Calculated properties

compound	space group	method	result	expt.
zinc oxide	#59	HSE06	computed Eg^dir 2.65 eV	ZnO (wurtzite, P63mc): band gap = 3.2 eV
Mn4BSb2	I4/mcm	r2SCAN	B0 54 GPa	-